DFT results

formula; symmetry; system; theory; remark; result
Ge3Si2C3(11-20) surface; P3m1; d_slab = 6.6 Å; PW91; doubtful; electronic DOS in a window of about ±0.2 eV centered on the Fermi energy 0.144 states/eV per atom
InGaPAs; Cm; -; DFT-PBEsol; -; volume 24.0 A^3/atom
KY2AgO4(010) surface; C2/m; d_slab = 6.8 Å; DFT-PBE; -; VBM depth below vacuum 4.01 eV
ordered In0.5Ga0.5Se; P63mc; 2D slab, layer count 4; PBE+D3(BJ); -; "average nearest-neighbor distance 2.570 Å; vertical height h between the lowest and highest atoms 29.69 Å; mean layer spacing 8.188 Å"
LiY3S3Se2; P-62m; -; DFT (LDA); -; volume 32.7 A^3/atom
zinc blende gallium(III) antimonide; -; Sb-site Te (Te_Sb), site fraction 1/16; RPBE+D3; doubtful: it includes the strain energy of another functional's geometry; substitution energy 0.18 eV
A15 triniobium germanide; -; neutral Nb-on-Ge antisite (Nb_Ge), 32-atom supercell; DFT-PBEsol; doubtful: the average over energy may be far from the value at the Fermi level itself, and can even change the other way; electronic DOS in a window of about ±0.4 eV centered on the Fermi energy 0.908 states/eV per atom
Sr4NbSnTi2O12; I4/mmm; -; MACE-MPA-0 (machine-learned potential); -; volume 13.0 A^3/atom